First-principles data

At the transition-state theory on optB88-vdW//r²SCAN+rVV10 level, trichloro(propyl)silane adsorbed on amorphous HfO2 with 6.7 OH per 100 Å² of surface (1.19 nm² cell) (remark: not checked against measurements; includes a rearrangement of the surface; one patch of a glass that a learned potential made) shows a Arrhenius activation energy of molecular desorption (250 °C) of 0.82 eV, a log10 of the rate constant of molecular desorption in s⁻¹ (150 °C) of 9.1, a log10 of the rate constant of molecular desorption in s⁻¹ (250 °C) of 11.0, a log10 of the rate constant of molecular desorption in s⁻¹ (350 °C) of 12.3 and a log10 of the rate constant of molecular desorption in s⁻¹ (450 °C) of 13.1.